Relaxed structures from a DFT study of interstitial O near the interface of SiO2 on GaN(1-100)

They can include metastable forms and reference structures, such as a clean host or a free molecule. Learned potentials proposed many of the starting structures, and made any amorphous part.

A periodic cell (Ga80H4N80O71Si35, charge +1, net moment 1 μB), relaxed in r2SCAN:
270
Lattice="12.7344 0 0 0 10.3688 0 -0.7418 0.9081 25.2844" pbc="T T T"
N 10.894 4.694 0.358
Ga 10.909 2.722 0.552
Ga 1.42 2.789 0.649
N 7.684 4.601 0.647
N 1.442 4.741 0.589
N 4.579 4.84 0.628
Ga 10.934 7.933 0.61
Ga 1.406 8.045 0.582
N 10.856 9.884 0.627
N 1.477 10.029 0.583
Ga 7.723 8.021 0.659
Ga 4.598 2.882 0.796
Ga 4.55 8.061 0.805
N 4.624 10.013 0.824
Ga 7.729 2.695 0.912
N 7.696 9.986 0.887
Ga 12.522 5.422 1.334
Ga 9.305 5.36 1.438
Ga 12.527 0.231 1.458
N 12.522 2.177 1.53
N 12.556 7.369 1.547
Ga 6.174 5.424 1.644
Ga 2.972 5.477 1.583
N 9.331 7.307 1.576
Ga 9.35 0.206 1.695
Ga 2.989 0.284 1.682
N 9.406 2.146 1.685
N 2.983 2.235 1.683
N 2.916 7.42 1.681
N 6.162 7.369 1.684
Ga 6.152 0.269 1.827
N 6.119 2.208 1.831
N 12.579 4.764 3.201
N 9.297 4.755 3.297
N 12.549 9.958 3.348
Ga 12.518 2.797 3.364
N 2.971 4.819 3.442
Ga 9.321 7.971 3.409
Ga 12.545 8.009 3.374
Ga 9.376 2.8 3.477
Ga 2.971 2.862 3.497
N 6.162 4.811 3.502
Ga 2.943 8.031 3.497
Ga 6.159 8.004 3.516
N 9.338 9.915 3.502
N 2.967 9.989 3.502
Ga 6.157 2.861 3.601
N 6.151 9.955 3.609
Ga 10.96 5.428 3.984
N 10.968 2.091 4.341
Ga 1.337 5.429 4.32
N 10.952 7.341 4.289
Ga 7.773 0.243 4.442
Ga 1.352 0.265 4.357
N 1.353 2.223 4.383
N 7.788 2.204 4.449
Ga 7.793 5.426 4.386
Ga 4.553 5.454 4.398
N 1.337 7.382 4.431
N 4.537 7.401 4.435
N 7.767 7.371 4.428
Ga 10.969 10.51 4.358
Ga 4.544 0.259 4.456
N 4.542 2.214 4.461
N 10.964 4.552 5.675
Ga 10.934 2.679 6.167
Ga 1.349 2.844 6.223
N 1.35 4.828 6.218
N 4.567 4.809 6.244
Ga 10.873 7.785 6.186
Ga 1.461 8.078 6.221
N 10.966 9.841 6.22
N 1.375 9.997 6.218
Ga 7.79 2.84 6.277
Ga 4.559 2.854 6.274
N 7.799 4.807 6.259
Ga 4.554 8.041 6.274
Ga 7.713 8.058 6.254
N 4.546 9.991 6.284
N 7.75 9.996 6.272
N 10.974 5.54 6.608
Ga 2.956 0.275 7.179
Ga 6.153 0.27 7.175
N 2.945 2.228 7.156
N 6.172 2.226 7.175
N 9.373 2.175 7.194
N 12.509 2.185 7.168
Ga 2.983 5.446 7.155
Ga 6.163 5.442 7.164
N 2.957 7.401 7.223
N 6.135 7.393 7.187
N 9.265 7.478 7.239
Ga 9.379 10.558 7.162
Ga 12.512 10.568 7.161
O -0.057 7.473 7.327
Ga -0.035 5.496 7.359
Ga 9.201 5.551 7.37
Ga -0.22 2.836 9.007
Ga 9.345 2.834 9.043
Ga 2.967 2.859 8.987
Ga 6.169 2.863 9.01
N 2.962 4.82 8.994
N 6.174 4.818 9.013
Ga 6.147 8.037 9.031
N -0.198 9.997 9.02
N 2.959 9.994 9.005
N 6.15 9.987 8.996
N 9.358 10.019 9.026
N -0.174 4.809 9.112
N 9.326 4.787 9.111
Ga 2.972 8.052 9.087
Ga 9.354 8.084 9.06
Ga -0.149 8.094 9.217
N 1.378 2.202 9.885
N 4.568 2.206 9.88
Ga 4.568 5.462 9.909
N 7.758 7.378 9.909
Ga 4.558 10.614 9.931
Ga 7.731 10.652 9.906
N 7.74 2.233 9.974
N 10.94 2.231 9.971
Ga 7.738 5.424 10.024
Ga 10.929 5.428 10.013
Ga 1.422 5.472 10.006
N 4.556 7.411 10.006
N 10.961 7.388 9.97
Ga 1.398 10.614 9.971
Ga 10.946 10.646 9.95
N 1.427 7.42 10.131
Ga 1.383 2.884 11.676
Ga 4.553 2.864 11.687
N 4.562 4.822 11.71
Ga 7.765 8.056 11.694
N 4.533 9.974 11.748
N 7.722 9.999 11.702
Ga 7.711 2.849 11.846
Ga 10.944 2.871 11.82
N 1.379 4.845 11.792
Ga 10.957 8.02 11.823
N 1.387 9.951 11.787
N 10.951 9.969 11.754
N 7.773 4.789 11.859
N 10.912 4.818 11.853
Ga 4.577 8.041 11.882
Ga 1.431 8.036 12.092
N 2.957 2.239 12.547
N -0.16 2.165 12.638
Ga 9.325 10.602 12.628
N 6.086 2.156 12.734
N 9.339 2.165 12.669
Ga 3 5.422 12.722
Ga 6.137 5.393 12.713
N 6.245 7.349 12.651
N 9.32 7.436 12.684
Ga -0.2 10.566 12.731
Ga 2.968 10.632 12.75
Ga 6.133 10.564 12.698
Ga -0.208 5.383 12.811
Ga 9.338 5.452 12.856
N -0.239 7.338 12.943
N 3.104 7.383 13.148
H 9.363 2.441 13.654
Si 2.902 2.86 14.202
O 2.906 4.446 14.213
O 5.965 4.413 14.229
O 6.091 9.556 14.22
O 9.165 9.792 14.222
H 2.888 10.279 14.22
Si 0.038 2.765 14.281
O -0.185 4.347 14.303
Si 6.369 7.985 14.3
Si 9.218 8.197 14.297
O -0.218 9.628 14.3
Si 5.756 2.836 14.351
O 9.451 5.009 14.612
Si 12.154 8.091 14.556
O 1.51 2.294 14.805
O 4.28 2.331 14.847
Si 3.632 7.494 14.938
O 7.83 7.615 14.925
O 5.211 7.09 14.988
O 10.607 7.765 14.973
O 11.64 1.918 15.062
O 6.707 2.133 15.409
O 3.682 8.936 15.714
O 0.172 7.385 15.785
O 2.847 6.457 15.885
Si 9.352 4.69 16.188
Si 11.362 2.274 16.614
O 10.379 3.523 16.625
O 7.896 4.111 16.552
Si 7.275 2.662 16.825
O 8.254 1.437 17.128
O 9.615 5.883 17.238
O 0.037 2.7 17.263
Si 3.894 9.183 17.322
O 10.781 1.007 17.424
Si 0.096 7.603 17.407
Si 2.782 6.426 17.522
O 0.396 9.184 17.583
O 2.794 10.316 17.688
O 6.265 2.878 18.045
O 1.239 6.603 17.974
O 3.627 7.726 17.998
O 5.293 9.641 18.021
Si 9.357 1.044 18.198
O 3.418 5.107 18.197
O 11.469 7.31 18.203
Si 1.428 10.006 18.504
Si 10.113 6.535 18.624
Si 0.416 2.514 18.823
O 9.03 9.991 18.806
O 0.807 0.98 19.102
O 1.611 3.497 19.134
O 8.922 7.484 19.153
O 9.381 2.21 19.323
O 4.115 2.767 19.348
Si 3.092 4.006 19.354
Si 5.702 2.531 19.508
Si 5.625 9.833 19.626
O 11.911 2.939 19.744
O 1.808 9.008 19.69
O 6.021 1.006 19.892
O 10.432 5.57 19.907
Si 8.546 8.877 19.853
O 6.935 8.967 20.067
Si 10.568 2.375 20.418
O 4.305 9.511 20.531
O 6.343 3.44 20.694
O 3.159 4.611 20.842
Si 2.899 8.74 20.829
O 10.885 0.893 20.947
O 3.244 7.181 20.867
O 8.146 5.327 21.124
O 5.463 5.857 21.211
O 9.42 9.072 21.222
Si 9.744 5.06 21.29
O 10.052 3.477 21.476
Si 6.664 4.799 21.499
Si 3.863 5.872 21.519
O 12.061 8.965 21.762
Si 10.715 9.889 21.781
O 2.07 9.111 22.157
O 10.335 5.76 22.663
Si 0.583 9.265 22.777
O 6.672 4.672 23.126
O 3.46 5.804 23.102
O 0.323 10.855 23.1
O 10.539 10.403 23.301
O 2.643 0.877 23.828
O 8.216 11.033 23.81
O 8.253 6.601 23.918
O 5.43 11.068 23.875
Si 9.863 6.46 24.048
O 5.614 6.833 24.099
O 0.539 8.407 24.146
Si 1.109 1.278 24.234
Si 6.872 5.85 24.202
Si 9.752 1.026 24.26
O 10.103 2.589 24.331
O 0.807 2.842 24.338
O 10.432 7.916 24.333
Si 4.027 6.63 24.356
H 7.007 8.734 24.436
Si 6.864 1.169 24.522
Si 4.036 1.299 24.489
O 4.078 2.895 24.543
O 3.457 8.106 24.53
O 6.955 2.742 24.634
H 0.787 5.969 24.904

A periodic cell (Ga80H4N80O71Si35, charge +1, net moment 1 μB), relaxed in r2SCAN:
270
Lattice="12.7344 0 0 0 10.3688 0 -0.7418 0.9081 25.2844" pbc="T T T"
N 10.914 4.724 0.379
Ga 10.924 2.753 0.567
N 1.457 4.762 0.591
N 4.602 4.853 0.626
Ga 10.95 7.958 0.612
Ga 1.425 8.065 0.57
N 10.867 9.912 0.632
N 1.488 10.051 0.579
Ga 1.434 2.81 0.653
N 7.727 4.627 0.684
Ga 7.741 8.038 0.654
Ga 4.616 2.898 0.796
Ga 4.57 8.077 0.796
N 4.641 10.029 0.818
Ga 7.748 2.718 0.936
N 7.715 10.005 0.891
Ga 12.542 5.446 1.347
Ga 12.541 0.265 1.454
N 12.534 2.208 1.543
Ga 9.349 5.379 1.502
N 12.579 7.396 1.538
Ga 6.193 5.442 1.647
Ga 2.996 5.495 1.571
N 9.345 7.328 1.577
Ga 9.363 0.245 1.701
Ga 3.005 0.297 1.676
N 3 2.248 1.676
N 9.428 2.187 1.718
N 2.935 7.437 1.669
N 6.178 7.386 1.68
Ga 6.167 0.281 1.828
N 6.132 2.22 1.834
N 12.599 4.788 3.218
Ga 12.58 8.071 3.35
N 12.561 10.014 3.346
Ga 12.53 2.826 3.382
N 3.003 4.828 3.42
N 9.395 4.796 3.408
Ga 9.322 8.02 3.395
Ga 9.399 2.834 3.519
Ga 2.99 2.873 3.489
N 6.188 4.817 3.495
Ga 2.964 8.039 3.487
Ga 6.173 8.01 3.516
N 2.979 9.996 3.494
N 9.344 9.962 3.507
Ga 6.169 2.868 3.606
N 6.159 9.96 3.607
Ga 11.059 5.551 4.052
N 10.971 7.477 4.232
Ga 1.38 5.436 4.305
Ga 10.976 0.175 4.372
Ga 1.371 0.284 4.35
N 1.373 2.235 4.373
N 10.986 2.155 4.4
Ga 7.804 5.428 4.404
Ga 4.575 5.452 4.393
N 1.352 7.393 4.414
N 4.552 7.399 4.43
N 7.784 7.372 4.419
Ga 7.775 0.244 4.453
Ga 4.553 0.26 4.453
N 4.551 2.215 4.458
N 7.795 2.205 4.456
N 11.313 5.496 5.95
Ga 10.871 2.656 6.248
Ga 1.36 2.831 6.214
N 1.442 4.803 6.179
N 4.559 4.793 6.232
Ga 10.889 7.809 6.152
Ga 1.476 8.085 6.203
N 10.952 9.848 6.225
N 1.375 9.999 6.206
Ga 4.551 2.84 6.276
Ga 7.75 2.81 6.289
N 7.682 4.77 6.251
Ga 4.563 8.033 6.268
Ga 7.736 8.005 6.257
N 7.742 9.944 6.273
N 4.541 9.978 6.276
N 10.527 4.528 6.488
N 12.508 2.171 7.149
Ga 2.955 0.262 7.177
N 9.302 2.1 7.23
N 2.941 2.208 7.156
N 6.144 2.189 7.186
Ga 3.002 5.437 7.152
Ga 6.117 5.425 7.179
Ga 0.004 5.498 7.203
N 9.324 7.339 7.204
N 2.96 7.394 7.215
N 6.138 7.375 7.188
Ga 9.35 10.522 7.175
Ga 6.146 10.605 7.178
Ga 12.51 10.562 7.152
O -0.067 7.469 7.284
Ga 9.109 5.42 7.362
Ga -0.245 2.836 8.972
Ga 2.95 2.843 8.983
Ga 6.146 2.834 9.018
N -0.231 4.824 8.973
N 2.942 4.804 8.984
N 6.142 4.791 9.024
Ga 6.132 8.014 9.032
Ga 9.35 8.014 9.029
N -0.213 9.976 9.004
N 2.943 9.979 9.001
N 6.13 9.96 9
N 9.338 9.953 9.024
Ga 9.306 2.802 9.058
N 9.271 4.755 9.143
Ga 2.959 8.038 9.079
Ga -0.166 8.071 9.189
N 1.347 2.196 9.865
N 4.543 2.186 9.887
N 10.924 2.206 9.95
Ga 4.539 5.441 9.917
Ga 1.371 5.456 9.945
N 7.745 7.35 9.898
Ga 4.54 10.595 9.933
Ga 7.715 10.615 9.906
Ga 10.927 10.616 9.931
N 7.709 2.197 9.993
Ga 7.699 5.399 10.046
Ga 10.902 5.406 9.974
N 4.537 7.391 10.003
N 10.954 7.361 9.957
Ga 1.376 10.603 9.956
N 1.406 7.402 10.105
Ga 4.531 2.843 11.693
Ga 1.354 2.868 11.657
N 1.34 4.83 11.738
N 4.538 4.802 11.714
Ga 7.752 8.034 11.684
N 10.934 9.949 11.739
N 4.514 9.956 11.749
N 7.703 9.975 11.703
Ga 10.923 2.849 11.798
N 10.896 4.796 11.818
Ga 10.941 8 11.806
N 1.367 9.934 11.77
Ga 7.684 2.824 11.862
N 7.744 4.765 11.88
Ga 4.56 8.023 11.877
Ga 1.411 8.019 12.07
N 2.924 2.221 12.536
N -0.186 2.144 12.624
N 6.229 7.33 12.642
Ga 9.31 10.579 12.62
N 9.323 2.143 12.664
Ga 2.961 5.406 12.693
Ga 6.108 5.374 12.728
N 9.309 7.414 12.671
Ga -0.219 10.547 12.714
Ga 6.114 10.544 12.7
Ga 2.943 10.614 12.742
N 6.059 2.135 12.754
Ga -0.233 5.368 12.781
Ga 9.327 5.432 12.843
N -0.255 7.321 12.926
N 3.082 7.364 13.133
H 9.365 2.415 13.65
Si 2.859 2.846 14.188
O 2.844 4.433 14.184
O 5.924 4.395 14.242
O 6.081 9.537 14.221
O 9.154 9.769 14.213
H 2.855 10.26 14.212
Si 0.006 2.752 14.264
O -0.204 4.335 14.274
Si 6.358 7.965 14.291
Si 9.208 8.174 14.286
O -0.236 9.613 14.284
Si 5.716 2.818 14.37
Si 12.142 8.073 14.541
O 9.491 5.016 14.603
O 1.473 2.272 14.793
O 4.231 2.323 14.846
Si 3.618 7.477 14.925
O 7.819 7.59 14.912
O 5.196 7.07 14.973
O 10.598 7.747 14.964
O 11.608 1.922 15.061
O 6.638 2.121 15.457
O 3.673 8.919 15.701
O 0.169 7.374 15.769
O 2.84 6.438 15.876
Si 9.364 4.699 16.178
O 7.901 4.109 16.488
Si 11.364 2.284 16.619
O 10.395 3.546 16.645
Si 7.273 2.68 16.83
O 8.262 1.46 17.123
O 9.589 5.886 17.246
O 0.051 2.693 17.254
Si 3.894 9.173 17.309
O 10.783 1.022 17.436
Si 0.096 7.592 17.392
Si 2.781 6.416 17.512
O 0.4 9.172 17.569
O 2.796 10.306 17.677
O 1.238 6.592 17.963
O 3.629 7.715 17.985
O 5.295 9.633 18.005
O 6.321 2.943 18.088
Si 9.355 1.065 18.204
O 3.42 5.099 18.189
O 11.468 7.302 18.186
Si 1.431 9.993 18.494
Si 10.111 6.541 18.623
Si 0.429 2.502 18.814
O 9.02 10.013 18.811
O 0.804 0.964 19.093
O 1.637 3.467 19.134
O 8.934 7.503 19.159
O 9.384 2.231 19.33
O 4.149 2.784 19.365
Si 3.106 4.006 19.356
Si 5.735 2.548 19.531
Si 5.633 9.84 19.608
O 11.924 2.944 19.731
O 1.815 8.992 19.678
O 6.046 1.01 19.863
O 10.438 5.585 19.914
Si 8.549 8.894 19.858
O 6.935 8.969 20.064
Si 10.581 2.391 20.415
O 4.308 9.538 20.513
O 6.365 3.422 20.748
O 3.156 4.633 20.837
Si 2.911 8.754 20.82
O 10.893 0.908 20.943
O 3.28 7.201 20.881
O 8.162 5.329 21.14
O 5.481 5.844 21.221
O 9.422 9.095 21.228
Si 9.762 5.073 21.302
O 10.082 3.492 21.482
Si 6.685 4.797 21.53
Si 3.88 5.879 21.521
O 12.067 8.987 21.763
Si 10.72 9.91 21.784
O 2.08 9.139 22.142
O 10.35 5.773 22.679
Si 0.596 9.29 22.769
O 3.487 5.81 23.106
O 0.337 10.879 23.095
O 6.702 4.691 23.158
O 10.553 10.434 23.303
O 2.657 0.903 23.826
O 8.231 11.062 23.81
O 8.275 6.631 23.932
O 5.45 11.097 23.875
Si 9.883 6.484 24.062
O 5.642 6.843 24.123
O 0.56 8.428 24.135
Si 1.122 1.301 24.231
Si 6.907 5.87 24.232
Si 9.765 1.055 24.265
O 10.113 2.619 24.347
O 0.813 2.864 24.34
O 10.456 7.941 24.337
Si 4.052 6.64 24.357
H 7.017 8.765 24.43
Si 6.882 1.194 24.53
Si 4.053 1.321 24.487
O 4.097 2.917 24.54
O 3.481 8.117 24.521
O 6.982 2.765 24.658
H 0.792 5.988 24.905

A periodic cell (Ga80H4N80O71Si35, charge +2, net moment 2 μB), relaxed in r2SCAN:
270
Lattice="12.7344 0 0 0 10.3688 0 -0.7418 0.9081 25.2844" pbc="T T T"
N 10.894 4.69 0.366
Ga 10.909 2.719 0.547
Ga 1.422 2.788 0.641
N 1.433 4.742 0.6
N 4.577 4.839 0.623
Ga 10.936 7.936 0.61
Ga 1.407 8.044 0.58
N 10.857 9.883 0.628
N 1.477 10.027 0.583
N 7.688 4.602 0.653
Ga 7.731 8.02 0.667
Ga 4.598 2.883 0.785
Ga 4.553 8.062 0.796
N 4.625 10.012 0.821
Ga 7.726 2.694 0.903
N 7.696 9.983 0.886
Ga 12.512 5.423 1.335
Ga 12.53 0.231 1.444
Ga 9.308 5.358 1.433
N 12.523 2.179 1.531
Ga 6.171 5.425 1.633
Ga 2.975 5.48 1.573
N 9.347 7.303 1.601
N 12.551 7.366 1.563
Ga 9.347 0.206 1.685
Ga 2.991 0.284 1.673
N 9.404 2.147 1.686
N 2.984 2.236 1.678
N 2.918 7.42 1.679
N 6.164 7.37 1.683
Ga 6.151 0.269 1.821
N 6.118 2.208 1.826
N 12.557 4.774 3.235
N 9.305 4.764 3.319
N 12.553 9.956 3.346
Ga 12.524 2.801 3.357
N 2.97 4.819 3.437
Ga 9.321 7.971 3.422
Ga 12.555 8.01 3.38
Ga 9.367 2.804 3.47
Ga 2.975 2.862 3.488
N 6.159 4.812 3.496
Ga 2.952 8.036 3.488
Ga 6.157 8.008 3.51
N 9.338 9.911 3.501
N 2.968 9.992 3.5
Ga 6.153 2.861 3.593
N 6.152 9.957 3.607
Ga 10.948 5.459 3.982
N 10.967 2.088 4.318
Ga 1.348 5.436 4.312
Ga 10.97 10.522 4.313
Ga 7.77 0.245 4.439
Ga 1.357 0.268 4.351
N 1.352 2.227 4.381
N 7.788 2.207 4.447
Ga 7.776 5.433 4.378
Ga 4.552 5.456 4.39
N 10.964 7.349 4.373
N 1.346 7.384 4.425
N 4.539 7.403 4.435
N 7.766 7.374 4.429
Ga 4.545 0.262 4.452
N 4.541 2.216 4.459
N 10.956 4.46 5.687
Ga 10.942 2.535 6.16
Ga 1.361 2.848 6.217
N 1.358 4.834 6.209
N 4.564 4.811 6.238
Ga 10.877 8.003 6.193
Ga 1.465 8.081 6.205
Ga 7.718 8.058 6.248
N 10.962 9.946 6.219
N 1.375 9.996 6.215
Ga 7.777 2.846 6.27
Ga 4.559 2.855 6.271
N 7.78 4.814 6.25
Ga 4.556 8.045 6.27
N 4.545 9.992 6.281
N 7.751 9.994 6.272
N 10.96 5.228 6.694
Ga 2.961 0.277 7.181
Ga 6.147 0.272 7.177
N -0.211 2.192 7.171
N 2.946 2.23 7.154
N 6.171 2.228 7.173
N 9.365 2.192 7.192
Ga 2.992 5.449 7.158
Ga 6.145 5.446 7.168
N 2.946 7.404 7.221
N 6.144 7.398 7.186
N 9.328 7.469 7.208
Ga -0.189 10.587 7.18
Ga 9.345 10.587 7.182
O -0.144 7.46 7.256
Ga 0.016 5.511 7.362
Ga 9.138 5.566 7.368
Ga -0.22 2.849 9.014
Ga 2.967 2.861 8.99
Ga 6.167 2.866 9.012
Ga 9.344 2.85 9.048
N 2.96 4.823 8.991
N 6.173 4.822 9.011
Ga 6.144 8.044 9.034
N -0.199 9.995 9.017
N 2.957 10 9.004
N 6.149 9.993 8.995
N 9.357 10.019 9.022
N -0.18 4.829 9.101
N 9.327 4.808 9.098
Ga 2.971 8.06 9.089
Ga 9.361 8.084 9.06
Ga -0.158 8.097 9.229
N 1.373 2.208 9.882
N 4.567 2.21 9.88
Ga 4.565 5.466 9.915
N 7.763 7.384 9.894
Ga 4.557 10.619 9.936
Ga 7.727 10.658 9.912
N 7.743 2.241 9.97
N 10.939 2.24 9.965
Ga 7.731 5.431 10.031
Ga 10.926 5.44 10.024
Ga 1.426 5.478 10.012
N 4.553 7.415 10.002
N 10.958 7.395 9.973
Ga 1.4 10.619 9.979
Ga 10.944 10.653 9.954
N 1.42 7.425 10.115
Ga 1.382 2.887 11.681
Ga 4.553 2.866 11.692
N 4.561 4.825 11.709
Ga 7.766 8.06 11.692
N 4.532 9.977 11.747
N 7.722 10.003 11.7
Ga 10.944 2.875 11.827
N 1.376 4.848 11.789
Ga 10.957 8.028 11.836
N 1.384 9.954 11.787
N 10.95 9.976 11.752
Ga 7.709 2.852 11.852
N 7.773 4.793 11.856
N 10.911 4.822 11.85
Ga 4.575 8.045 11.886
Ga 1.43 8.043 12.107
N 2.955 2.24 12.545
N -0.161 2.168 12.637
N 6.246 7.351 12.641
Ga 9.323 10.607 12.634
N 6.086 2.158 12.732
N 9.338 2.169 12.67
Ga 2.999 5.426 12.726
Ga 6.135 5.397 12.717
N 9.318 7.439 12.681
Ga -0.202 10.572 12.737
Ga 6.132 10.567 12.701
Ga -0.209 5.388 12.817
Ga 2.968 10.635 12.755
Ga 9.336 5.457 12.864
N -0.24 7.341 12.943
N 3.099 7.386 13.143
H 9.363 2.446 13.655
Si 2.901 2.861 14.205
O 2.902 4.448 14.211
O 5.968 4.413 14.226
O 6.089 9.555 14.215
O 9.16 9.793 14.222
H 2.885 10.273 14.223
Si 0.035 2.766 14.287
O -0.185 4.349 14.301
Si 6.367 7.984 14.297
Si 9.215 8.198 14.3
O -0.219 9.629 14.298
Si 5.758 2.836 14.356
O 9.459 5.007 14.611
Si 12.153 8.093 14.564
O 1.509 2.291 14.801
O 4.28 2.33 14.843
Si 3.631 7.497 14.945
O 7.826 7.611 14.919
O 5.207 7.083 14.971
O 10.604 7.765 14.97
O 11.637 1.917 15.059
O 6.705 2.128 15.411
O 3.692 8.938 15.714
O 0.171 7.385 15.788
O 2.843 6.458 15.884
Si 9.355 4.687 16.191
O 7.898 4.105 16.539
Si 11.364 2.27 16.617
O 10.383 3.522 16.624
Si 7.282 2.656 16.827
O 8.264 1.432 17.118
O 9.614 5.881 17.237
O 0.043 2.695 17.257
Si 3.895 9.184 17.328
O 10.786 1.002 17.426
Si 0.095 7.602 17.414
Si 2.78 6.425 17.525
O 0.396 9.183 17.584
O 2.793 10.315 17.687
O 1.238 6.6 17.976
O 3.625 7.725 17.996
O 5.293 9.64 18.027
O 6.282 2.875 18.052
Si 9.359 1.035 18.197
O 3.419 5.104 18.193
O 11.465 7.31 18.205
Si 1.428 10.007 18.506
Si 10.112 6.533 18.625
Si 0.419 2.514 18.821
O 9.029 9.981 18.801
O 0.807 0.981 19.104
O 1.612 3.498 19.135
O 8.919 7.477 19.158
O 9.38 2.199 19.326
O 4.118 2.761 19.334
Si 3.096 4 19.348
Si 5.704 2.527 19.51
Si 5.625 9.83 19.633
O 11.908 2.938 19.736
O 1.806 9.01 19.695
O 6.02 1.003 19.9
O 10.434 5.565 19.908
Si 8.544 8.872 19.853
O 6.935 8.964 20.073
Si 10.57 2.37 20.415
O 4.305 9.505 20.539
O 6.335 3.439 20.701
O 3.174 4.601 20.839
Si 2.898 8.735 20.828
O 3.24 7.174 20.861
O 10.893 0.891 20.953
O 8.149 5.322 21.134
O 5.47 5.864 21.215
O 9.42 9.071 21.222
Si 9.747 5.052 21.288
O 10.056 3.47 21.477
Si 6.664 4.798 21.499
Si 3.868 5.869 21.509
O 12.059 8.953 21.765
Si 10.717 9.883 21.777
O 2.07 9.094 22.164
O 10.338 5.751 22.668
Si 0.582 9.252 22.776
O 6.669 4.676 23.132
O 3.47 5.802 23.097
O 0.321 10.843 23.102
O 10.542 10.392 23.303
O 2.643 0.873 23.827
O 8.218 11.027 23.81
O 8.258 6.604 23.93
O 5.431 11.059 23.876
Si 9.868 6.457 24.044
O 5.619 6.844 24.116
Si 1.109 1.273 24.226
Si 6.874 5.855 24.201
O 0.532 8.398 24.152
Si 9.755 1.021 24.251
O 10.107 2.584 24.333
O 0.804 2.837 24.336
Si 4.029 6.632 24.347
O 10.443 7.907 24.348
H 7.053 8.72 24.449
Si 6.865 1.164 24.515
Si 4.038 1.296 24.482
O 4.083 2.891 24.538
O 3.452 8.104 24.529
O 6.959 2.737 24.631
H 0.766 5.976 24.915
